DFT results

orthorhombic lead dioxide (001) surface (space group Pnma), 5.6 Å thick film; HSE06; theoretical bandgap: 1.3 eV; vs lab value: bulk PbO2 (β, P42/mnm): optical gap = 1.7 eV
orthorhombic Ge4 In1 Pd3 Sr2 (space group C222), Al substituting for Ge (AlGe) (site 2 of 3), 1 in every 12 substituted; r²SCAN; substitutional energy: -0.4 eV